With DFT (PBEsol), we obtain for NbTa (Cmmm) a density of states within about 0.2 eV of the Fermi level of 1.381 states/eV per atom and a mean Fermi velocity of 5.451 10⁵ m/s.
Calculations on Gd2SeP (R-3m) (+1% biaxial strain in the (0001) plane) with PET-OMat-S (machine-learned potential) yield a volume of 24.6 Å³ per atom.
Calculations on trigonal GaInCu$_{2}$O$_{4}$ (#164) (-1% isotropic strain within the (10$\bar{1}$0) plane) with PBEsol+U+D3 yield a computed smallest direct gap of 1.369 eV.
Calculations on tetragonal CrTiSr$_{2}$O$_{6}$ (#123) (-2.25% isotropic strain within the (001) plane) with RPBE yield a density of states within about 0.2 eV of the Fermi level of 0.275 states/eV per atom, a spin polarisation near the Fermi level of 99.45 % and a largest spin moment on one atom of 1.815 μB.
Calculations on Sn4Ge9Si3 (Cm) with DFT (PBEsol) (remark: doubtful: it includes the strain energy of another functional's geometry) yield a formation energy of 0.08 eV per atom.
Measurements on AlN (P63mc) find a static permittivity of 8.5 (wurtzite, 300 K). Calculations on aluminum nitride with r²SCAN+D3(BJ)-ATM yield a static dielectric constant of 8.1.
With PBE+D3(BJ), we obtain for rhombohedral SbGaSe$_{2}$Te (#160) a lattice constant a of 4.001 Å, a lattice constant c of 27.73 Å, a density of 6.184 g/cm³ and a mean distance to the nearest neighbour of 2.764 Å.
Calculations on Ruddlesden–Popper V$_{3}$Sr$_{4}$O$_{10}$ (+1% isotropic strain within the (001) plane) with DFT (PBE) yield a volume of 12.5 Å³ per atom.
Calculations on monoclinic Ni$_{3}$Co$_{2}$Fe (#12) (under 10 GPa pressure) with DFT (PBEsol) yield a magnetic moment of 1.29 μB per atom.
Calculations on orthorhombic sodium peroxide (#71) (-1.2% isotropic strain within the (010) plane) with GW (G0W0@PBE) yield a computed smallest direct gap of 5.314 eV.
With Stillinger-Weber (force field), we obtain for trigonal Zn$_{2}$Cd$_{4}$SSe$_{5}$ (#156) (-0.5% isotropic strain within the (0001) plane) an energy relative to the unstrained cell of 0.512 meV/atom and a mean in-plane stress, positive in tension of -0.651 GPa.
With DFT (r2SCAN), we obtain for L12 ScPd3 (Pm-3m) (on the lattice of LuPd3) an elastic constant C44 of 69.59 GPa, a Poisson's ratio (Hill average) of 0.306, a longitudinal speed of sound in a polycrystal of 4.584 km/s, a transverse speed of sound in a polycrystal of 2.424 km/s and an elastic Debye temperature of 315.6 K.